Computed values

orthorhombic Li$_{4}$Mg$_{2}$Cd$_{2}$BiSb$_{3}$ (#42)
functional: PBEsol
hole effective mass (harmonic mean over directions): 0.124 m_0
G$_{Hill}$: 24.08 GPa
polycrystalline Young's modulus (Hill): 60.00 GPa
maximum zone-centre vibrational frequency of the computational cell: 315.2 cm⁻¹
formation energy referenced to the P-4m2 phases of Li$_{2}$MgCdBi$_{2}$ and Li$_{2}$MgCdSb$_{2}$: 1.576 meV/atom
polycrystalline Poisson's ratio ν (Hill average): 0.246